formula, system, method, remark, result
the gas-phase dissociative ionization e⁻ + Co(CO)2(NO)(py) → Co(CO)2(NO)⁺ + pyridine + 2 e⁻, py: pyridine, r2SCAN-D4//ωB97X-D3(BJ), not checked against measurements, thermochemical threshold at 0 K 9.40 eV
amorphous Ga2O3, "Ga atom (bonded to 4 O; 3.02 Å from the defect) at an O vacancy (charge +2; the missing O was bonded to 3 Ga; nearest metals Ga at 2.2 Å, Ga at 2.5 Å, Ga at 2.5 Å, Ga at 3.0 Å and Ga at 3.6 Å)", HSE06 on r2SCAN geometries, such values missed their lab check; a learned potential made the glass, ⁷¹Ga quadrupolar coupling constant C_Q -15.0 MHz